{"formula": "4H-SiC", "sg": "P6_3mc", "case": "defect pair of As on the Si site and F on the C site, 4H polytype, charge +1, spin 1/2, on the hexagonal site of Si and the quasi-cubic site of C, about C1 symmetry, nucleus: Si with 4 C at 1.88 to 1.89 Å, 2.94 Å from the atom with the most spin", "xc": "PBEsol on HSE06 geometries", "remark": "the isotropic part lacks core polarization", "²⁹Si a_iso [MHz]": -36.3, "axial spin-dipolar term b of the ²⁹Si A-tensor (A∥ = a_iso + 2b) [MHz]": -1.73}